Simulation summary

Task: estimate the ωB97X-D3(BJ) result for gaseous RuI(CO) (name: carbonyliodoruthenium) (remark: a ground state's spin is unsure).
Answer: d(Ru–I) 2.599 angstrom, d(Ru–C) 1.917 angstrom and C–Ru–I valence angle 173 deg

Task: estimate the ωB97X-D3(BJ) result for gaseous RuI (name: ruthenium monoiodide).
Answer: d(Ru–I) 2.515 angstrom